{"compound": "BaZn2N2 (barium zinc nitride)", "space_group": "I4_1/amd", "system": "temperature: 600, bands: hse06, carriers: holes, doping: 19", "method": "AMSET without the carriers' screening of phonons (r²SCAN's bands fitted to HSE06's, with spin-orbit coupling)", "AMSET thermopower at 600 K for 10¹⁹ cm⁻³ hole doping [uV/K]": 414, "AMSET power factor S²σ at optimal hole doping at 600 K [μW/(cm K²)]": 7.1, "(S²σ)_max for hole doping along the highest-PF axis (AMSET, T = 600 K) [μW/(cm K²)]": 10.6, "AMSET p-type PF_best/PF_worst at 600 K and the optimal doping for the best axis": 85.3, "maximum p-type thermoelectric figure of merit at 600 K (assumed κ_L)": 0.26}
{"compound": "Ge4Se3S", "space_group": "R3m", "system": "temperature: 600, bands: hse06, carriers: holes, doping: 19", "method": "AMSET without the carriers' screening of phonons (r²SCAN's bands fitted to HSE06's, with spin-orbit coupling)", "AMSET thermopower at 600 K for 10¹⁹ cm⁻³ hole doping [uV/K]": 55, "AMSET power factor S²σ at optimal hole doping at 600 K [μW/(cm K²)]": 25.0, "(S²σ)_max for hole doping along the highest-PF axis (AMSET, T = 600 K) [μW/(cm K²)]": 38.2, "AMSET p-type PF_best/PF_worst at 600 K and the optimal doping for the best axis": 158.2, "maximum p-type thermoelectric figure of merit at 600 K (assumed κ_L)": 0.82}
{"compound": "MoTe2 (molybdenum telluride)", "space_group": "R-3m", "system": "temperature: 600, bands: hse06, carriers: holes, doping: 19", "method": "AMSET without the carriers' screening of phonons (r²SCAN's bands fitted to HSE06's, with spin-orbit coupling)", "AMSET thermopower at 600 K for 10¹⁹ cm⁻³ hole doping [uV/K]": 463, "AMSET power factor S²σ at optimal hole doping at 600 K [μW/(cm K²)]": 49.1, "(S²σ)_max for hole doping along the highest-PF axis (AMSET, T = 600 K) [μW/(cm K²)]": 72.4, "AMSET p-type PF_best/PF_worst at 600 K and the optimal doping for the best axis": 30.5, "maximum p-type thermoelectric figure of merit at 600 K (assumed κ_L)": 1.68}
{"compound": "SiAsTe3", "space_group": "R-3", "system": "temperature: 600, bands: hse06, carriers: holes, doping: 19", "method": "AMSET without the carriers' screening of phonons (r²SCAN's bands fitted to HSE06's, with spin-orbit coupling)", "AMSET thermopower at 600 K for 10¹⁹ cm⁻³ hole doping [uV/K]": 433, "AMSET power factor S²σ at optimal hole doping at 600 K [μW/(cm K²)]": 13.3, "(S²σ)_max for hole doping along the highest-PF axis (AMSET, T = 600 K) [μW/(cm K²)]": 13.5, "AMSET p-type PF_best/PF_worst at 600 K and the optimal doping for the best axis": 1.1, "maximum p-type thermoelectric figure of merit at 600 K (assumed κ_L)": 0.60}
{"compound": "CuAuGa2Te4", "space_group": "Pc", "system": "temperature: 600, bands: hse06, carriers: holes, doping: 19", "method": "AMSET without the carriers' screening of phonons (r²SCAN's bands fitted to HSE06's, with spin-orbit coupling)", "AMSET thermopower at 600 K for 10¹⁹ cm⁻³ hole doping [uV/K]": 346, "AMSET power factor S²σ at optimal hole doping at 600 K [μW/(cm K²)]": 22.7, "(S²σ)_max for hole doping along the highest-PF axis (AMSET, T = 600 K) [μW/(cm K²)]": 25.2, "AMSET p-type PF_best/PF_worst at 600 K and the optimal doping for the best axis": 1.2, "maximum p-type thermoelectric figure of merit at 600 K (assumed κ_L)": 0.78}
{"compound": "Se8S", "space_group": "P2/c", "system": "temperature: 600, bands: hse06, carriers: holes, doping: 19", "method": "AMSET without the carriers' screening of phonons (r²SCAN's bands fitted to HSE06's, with spin-orbit coupling)", "AMSET thermopower at 600 K for 10¹⁹ cm⁻³ hole doping [uV/K]": 381}
{"compound": "Cu4MgNb2Te8 (copper magnesium niobium telluride)", "space_group": "I-4m2", "system": "temperature: 600, bands: hse06, carriers: holes, doping: 19", "method": "AMSET without the carriers' screening of phonons (r²SCAN's bands fitted to HSE06's, with spin-orbit coupling)", "AMSET thermopower at 600 K for 10¹⁹ cm⁻³ hole doping [uV/K]": 460, "AMSET power factor S²σ at optimal hole doping at 600 K [μW/(cm K²)]": 21.5, "(S²σ)_max for hole doping along the highest-PF axis (AMSET, T = 600 K) [μW/(cm K²)]": 28.9, "AMSET p-type PF_best/PF_worst at 600 K and the optimal doping for the best axis": 4.0, "maximum p-type thermoelectric figure of merit at 600 K (assumed κ_L)": 0.85}
{"compound": "BaAgP (barium silver phosphide)", "space_group": "P6_3/mmc", "system": "temperature: 600, bands: hse06, carriers: holes, doping: 19", "method": "AMSET without the carriers' screening of phonons (r²SCAN's bands fitted to HSE06's, with spin-orbit coupling)", "AMSET thermopower at 600 K for 10¹⁹ cm⁻³ hole doping [uV/K]": 278, "AMSET power factor S²σ at optimal hole doping at 600 K [μW/(cm K²)]": 11.6, "(S²σ)_max for hole doping along the highest-PF axis (AMSET, T = 600 K) [μW/(cm K²)]": 16.3, "AMSET p-type PF_best/PF_worst at 600 K and the optimal doping for the best axis": 7.6, "maximum p-type thermoelectric figure of merit at 600 K (assumed κ_L)": 0.49}